With r2SCAN, we obtain for Sn substituting for Nb in Mg2ScNbO6 (R3) (1 in 4) a lattice parameter a of 5.212 Å, a c-axis lattice parameter of 14.08 Å, an average bond length at the dopant site (6 nearest neighbors) of 2.071 Å and an atomic volume change ΔΩ/Ω0 of 0.626 %.

With r2SCAN, we obtain for Co4FePd5 (Pmmm, no. 47) an electronic density of states near the Fermi level (within about 0.4 eV) of 0.804 states/eV per atom, a spin polarisation in the vicinity of the Fermi level of -67.27 % and a largest single-site spin moment (m_max) of 3.199 μ_B.

Calculations on a (100)-oriented surface of Ag6Pd2Pt (C2/m, no. 12) (12.7 Å slab) with PBEsol yield a work function of 4.46 eV.

With r2SCAN, we obtain for InAu3Sn3 (R-3) a formation energy of -0.06 eV atom⁻¹.

With HSE06, we obtain for Br2ITl (P63/mmc, no. 194) a calculated maximum bandgap in the neighbourhood of the Fermi energy of 2.594 eV and a calculated E_LUMO − E_HOMO of 2.594 eV.

Calculations on Te substituting for S (site 2 of 4) in Zr2TiSnS8 (P2/m) (1 in 16) with r²SCAN+D3(BJ)-ATM+SOC (remark: doubtful: it includes the strain energy of another functional's geometry) yield a substitutional energy of 1.37 eV.

Calculations on the V_Si⁰ defect in NbScSi (I4/mmm, no. 139) (30 atoms per supercell) with r2SCAN yield an electronic density of states near the Fermi level (within about 0.4 eV) of 0.837 states/eV per atom.

Calculations on the Si_Se defect (site 2 of 2) in NbSe2 (niobium diselenide) (P63/mmc, no. 194) (1/32 substitution) with SevenNet-0 (machine-learned potential) (remark: doubtful: it includes the strain energy of another functional's geometry) yield a substitutional energy of 2.36 eV.